Computed values

YAG (Y3Al5O12), titanium substitutional on aluminum, on the 16a site with 6 O neighbours at a mean 1.92 Å / r2SCAN with HSE06 band edges (remark: the carriers may be the host's own; a charge may not be stable; this method missed its lab check) / lowest stable charge -1 e
bixbyite Sc2O3, interstitial chromium / DD-RSH-CAM (remark: a lower state may be missing; a further charge may be stable; this method missed its lab check) / lowest stable charge 0.00 e
sinoite (Si2ON2), interstitial zinc / DD-RSH-CAM (remark: a lower state may be missing; a charge may not be stable; a further charge may be stable; the carriers may be the host's own; this method missed its lab check) / lowest stable charge -4 e
CuAu-ordered GaAlAs2 (P-4m2), interstitial W, an ordered alloy / HSE06 (remark: a lower state may be missing; this method missed its lab check) / lowest stable charge 0.00 e